| Compound | Space group | Functional | Result |
|---|---|---|---|
| tetragonal NbIr₂ intermetallic | #141 | r2SCAN | intermediate-to-maximum principal plasma frequency ratio 1; flat-surface absorptance averaged over the solar spectrum 39 %; visible light transmittance of a film 10 nm thick 10 %; −ε1/ε2 at 633 nm 0.00; reflectance (633 nm) 62 %; polarization-dependent reflectance difference (633 nm) 4 points |
| tetragonal MnGa₂ intermetallic | #123 | r2SCAN | intermediate-to-maximum principal plasma frequency ratio 1; flat-surface absorptance averaged over the solar spectrum 52 %; visible light transmittance of a film 10 nm thick 29 %; −ε1/ε2 at 633 nm 0.00; reflectance (633 nm) 40 %; polarization-dependent reflectance difference (633 nm) 1 points |
| tetragonal IrCu₂Ga₇ intermetallic | #128 | r2SCAN | intermediate-to-maximum principal plasma frequency ratio 1; flat-surface absorptance averaged over the solar spectrum 35 %; visible light transmittance of a film 10 nm thick 13 %; −ε1/ε2 at 532 nm 0.107; reflectance (532 nm) 62 %; polarization-dependent reflectance difference (532 nm) 3 points |
| orthorhombic TaW₂ intermetallic | #69 | r²SCAN+rVV10 | intermediate-to-maximum principal plasma frequency ratio 0.98; flat-surface absorptance averaged over the solar spectrum 36 %; visible light transmittance of a film 10 nm thick 21 %; −ε1/ε2 at 1064 nm 0.55; reflectance (1064 nm) 71 %; polarization-dependent reflectance difference (1064 nm) 2 points |
| Ru2CuAl3 | P-3m1 | r2SCAN | intermediate-to-maximum principal plasma frequency ratio 1; flat-surface absorptance averaged over the solar spectrum 45 %; visible light transmittance of a film 200 nm thick 0.00 %; −ε1/ε2 at 555 nm 0.07; reflectance (555 nm) 52 %; polarization-dependent reflectance difference (555 nm) 0 points |
| monoclinic AgCuSnTe₃ (silver copper tin telluride) | #11 | r²SCAN+rVV10 | intermediate-to-maximum principal plasma frequency ratio 0.96; flat-surface absorptance averaged over the solar spectrum 44 %; visible light transmittance of a film 10 nm thick 33 %; −ε1/ε2 at 633 nm 0.00; reflectance (633 nm) 46 %; polarization-dependent reflectance difference (633 nm) 13 points |
| rhombohedral Na₂Sr₂Ag₁₅ intermetallic | #166 | r2SCAN | intermediate-to-maximum principal plasma frequency ratio 0.91; flat-surface absorptance averaged over the solar spectrum 18 %; visible light transmittance of a film 200 nm thick 0.00 %; −ε1/ε2 at 555 nm 3.08; reflectance (555 nm) 85 %; polarization-dependent reflectance difference (555 nm) 11 points |
| tetragonal protactinium diphosphide | #129 | r²SCAN+rVV10 | intermediate-to-maximum principal plasma frequency ratio 1; flat-surface absorptance averaged over the solar spectrum 48 %; visible light transmittance of a film 10 nm thick 18 %; −ε1/ε2 at 633 nm 0.00; reflectance (633 nm) 50 %; polarization-dependent reflectance difference (633 nm) 1 points |
| rhombohedral Ir₇Pt intermetallic | #166 | r²SCAN+rVV10 | intermediate-to-maximum principal plasma frequency ratio 1; flat-surface absorptance averaged over the solar spectrum 19 %; visible light transmittance of a film 10 nm thick 10 %; −ε1/ε2 at 633 nm 0.70; reflectance (633 nm) 75 %; polarization-dependent reflectance difference (633 nm) 1 points |
| cubic Dy₃Ni₆Ga₂ intermetallic | #229 | r²SCAN+rVV10 | intermediate-to-maximum principal plasma frequency ratio 1; flat-surface absorptance averaged over the solar spectrum 38 %; visible light transmittance of a film 10 nm thick 21 %; −ε1/ε2 at 633 nm 0.54; reflectance (633 nm) 71 %; polarization-dependent reflectance difference (633 nm) 0 points |
| hexagonal Ba₃Al₅ intermetallic | #194 | r2SCAN | intermediate-to-maximum principal plasma frequency ratio 0.85; flat-surface absorptance averaged over the solar spectrum 46 %; visible light transmittance of a film 10 nm thick 25 %; −ε1/ε2 at 800 nm 0.00; reflectance (800 nm) 52 %; polarization-dependent reflectance difference (800 nm) 1 points |
| triclinic Pd₁₃Se₂ (palladium selenide) | #2 | r2SCAN | intermediate-to-maximum principal plasma frequency ratio 0.95; flat-surface absorptance averaged over the solar spectrum 33 %; visible light transmittance of a film 10 nm thick 23 %; −ε1/ε2 at 633 nm 0.47; reflectance (633 nm) 65 %; polarization-dependent reflectance difference (633 nm) 2 points |
| BiSc3Te2 | R-3m | r²SCAN+D4 | intermediate-to-maximum principal plasma frequency ratio 0.93; flat-surface absorptance averaged over the solar spectrum 60 % |
| alpha-Sr₂CrO₄ | #139 | r2SCAN | intermediate-to-maximum principal plasma frequency ratio 0.05; flat-surface absorptance averaged over the solar spectrum 79 %; visible light transmittance of a film 10 nm thick 75 %; −ε1/ε2 at 633 nm 0.00; reflectance (633 nm) 19 %; mean interband contribution to Im ε between 800 and 2500 nm 0.7 |
| tetragonal IrCu₂Al₇ intermetallic | #128 | r2SCAN | intermediate-to-maximum principal plasma frequency ratio 1; flat-surface absorptance averaged over the solar spectrum 39 %; visible light transmittance of a film 10 nm thick 13 %; −ε1/ε2 at 532 nm 0.0244; reflectance (532 nm) 61 %; polarization-dependent reflectance difference (532 nm) 6 points |
| orthorhombic PdZn₂ intermetallic | #35 | r2SCAN | intermediate-to-maximum principal plasma frequency ratio 0.86; flat-surface absorptance averaged over the solar spectrum 30 %; visible light transmittance of a film 10 nm thick 34 %; −ε1/ε2 at 532 nm 0.77; reflectance (532 nm) 62 %; polarization-dependent reflectance difference (532 nm) 4 points |
| rhombohedral CdSn₂Sb₂ (cadmium tin antimonide) | #166 | r²SCAN+rVV10 | intermediate-to-maximum principal plasma frequency ratio 1; flat-surface absorptance averaged over the solar spectrum 26 %; visible light transmittance of a film 10 nm thick 11 %; −ε1/ε2 at 633 nm 0.64; reflectance (633 nm) 76 %; polarization-dependent reflectance difference (633 nm) 0 points |
| orthorhombic Sc₅Re₂C₇ (scandium rhenium carbide) | #65 | r2SCAN | intermediate-to-maximum principal plasma frequency ratio 0.81; flat-surface absorptance averaged over the solar spectrum 54 %; visible light transmittance of a film 10 nm thick 29 %; −ε1/ε2 at 633 nm 0.00; reflectance (633 nm) 44 %; polarization-dependent reflectance difference (633 nm) 9 points |
| cubic NiSbSe | #198 | r2SCAN | intermediate-to-maximum principal plasma frequency ratio 1; flat-surface absorptance averaged over the solar spectrum 46 %; visible light transmittance of a film 10 nm thick 23 %; −ε1/ε2 at 633 nm 0.00; reflectance (633 nm) 50 %; polarization-dependent reflectance difference (633 nm) 0 points |
| low-temperature Co₃Sn₂ | - | r2SCAN | intermediate-to-maximum principal plasma frequency ratio 0.97; flat-surface absorptance averaged over the solar spectrum 42 %; visible light transmittance of a film 200 nm thick 0.00 %; −ε1/ε2 at 555 nm 0.16; reflectance (555 nm) 52 %; polarization-dependent reflectance difference (555 nm) 4 points |
| tetragonal Sc₅Ga₂Bi intermetallic | #140 | r2SCAN | intermediate-to-maximum principal plasma frequency ratio 1; flat-surface absorptance averaged over the solar spectrum 51 %; visible light transmittance of a film 10 nm thick 37 %; −ε1/ε2 at 633 nm 0.06; reflectance (633 nm) 49 %; polarization-dependent reflectance difference (633 nm) 0 points |
| ZrTi3As2 | I4mm | r²SCAN+rVV10 | intermediate-to-maximum principal plasma frequency ratio 1; flat-surface absorptance averaged over the solar spectrum 44 %; visible light transmittance of a film 10 nm thick 28 %; −ε1/ε2 at 633 nm 0.10; reflectance (633 nm) 55 %; polarization-dependent reflectance difference (633 nm) 2 points |
| orthorhombic Sc₂TaCo₃ intermetallic | #65 | r2SCAN | intermediate-to-maximum principal plasma frequency ratio 0.85; flat-surface absorptance averaged over the solar spectrum 50 %; visible light transmittance of a film 10 nm thick 22 %; −ε1/ε2 at 633 nm 0.00; reflectance (633 nm) 45 %; polarization-dependent reflectance difference (633 nm) 0 points |
| Rh2HfSi | Fm-3m | r2SCAN | intermediate-to-maximum principal plasma frequency ratio 1; flat-surface absorptance averaged over the solar spectrum 56 %; visible light transmittance of a film 10 nm thick 39 %; −ε1/ε2 at 633 nm 0.00; reflectance (633 nm) 34 %; polarization-dependent reflectance difference (633 nm) 0 points |
| Pd5B | P21/c | r2SCAN | intermediate-to-maximum principal plasma frequency ratio 0.98; flat-surface absorptance averaged over the solar spectrum 35 %; visible light transmittance of a film 10 nm thick 28 %; −ε1/ε2 at 633 nm 0.429; reflectance (633 nm) 62 %; polarization-dependent reflectance difference (633 nm) 2 points |
| tetragonal V₅Ge₃ (vanadium germanide) | #140 | r2SCAN | intermediate-to-maximum principal plasma frequency ratio 1; flat-surface absorptance averaged over the solar spectrum 43 %; visible light transmittance of a film 10 nm thick 21 %; −ε1/ε2 at 250 nm 0.00; reflectance (250 nm) 41 %; polarization-dependent reflectance difference (250 nm) 1 points |
| Rh2Si | Pnma | r²SCAN+rVV10 | intermediate-to-maximum principal plasma frequency ratio 0.88; flat-surface absorptance averaged over the solar spectrum 39 %; visible light transmittance of a film 10 nm thick 22 %; −ε1/ε2 at 633 nm 0.15; reflectance (633 nm) 58 %; polarization-dependent reflectance difference (633 nm) 7 points |
| trigonal Bi₄AsSe₇ | #164 | r2SCAN | intermediate-to-maximum principal plasma frequency ratio 1; flat-surface absorptance averaged over the solar spectrum 46 %; visible light transmittance of a film 10 nm thick 10 %; −ε1/ε2 at 633 nm 0.00; reflectance (633 nm) 55 %; polarization-dependent reflectance difference (633 nm) 6 points |
| orthorhombic CaAg₂Ga intermetallic | #62 | r2SCAN | intermediate-to-maximum principal plasma frequency ratio 0.79; flat-surface absorptance averaged over the solar spectrum 36 %; visible light transmittance of a film 200 nm thick 0.00 %; −ε1/ε2 at 555 nm 0.45; reflectance (555 nm) 62 %; polarization-dependent reflectance difference (555 nm) 11 points |
| monoclinic Zr₄Ga₂S (zirconium gallium sulfide) | #12 | r2SCAN | intermediate-to-maximum principal plasma frequency ratio 0.98; flat-surface absorptance averaged over the solar spectrum 47 %; visible light transmittance of a film 10 nm thick 26 %; −ε1/ε2 at 633 nm 0.00; reflectance (633 nm) 51 %; polarization-dependent reflectance difference (633 nm) 5 points |
| monoclinic Pt₂Bi₃Sb (platinum bismuth antimonide) | #4 | r2SCAN | intermediate-to-maximum principal plasma frequency ratio 0.94; flat-surface absorptance averaged over the solar spectrum 38 %; −ε1/ε2 at 1550 nm 0.00; reflectance (1550 nm) 59 %; polarization-dependent reflectance difference (1550 nm) 1 points |
| orthorhombic Co₃Al₂B₂ (cobalt aluminum boride) | #65 | r2SCAN | intermediate-to-maximum principal plasma frequency ratio 0.95; flat-surface absorptance averaged over the solar spectrum 52 %; visible light transmittance of a film 10 nm thick 33 %; −ε1/ε2 at 532 nm 0.00; reflectance (532 nm) 41 %; polarization-dependent reflectance difference (532 nm) 7 points |